Cs₂KInCl₆ [R3̄, no. 148] was studied in DFT (r2SCAN), where its mean atomic volume equals 33 Å^3/atom. MgYSn₂ [P4/mmm, no. 123] (+0.75% shear, axes [001] and [110]) was studied in DFT (r2SCAN), where its lowest zone-centre optic mode frequency (negative when imaginary) equals 82.81 cm^-1. Rb₂ZnI₃Cl [Immm, no. 71] was studied in DFT (LDA), where its calculated min. direct gap equals 1.856 eV. Within DFT (LDA), Cs2KIrH6 [Fm-3m] is found to have a heat of formation of -0.5 eV/atom.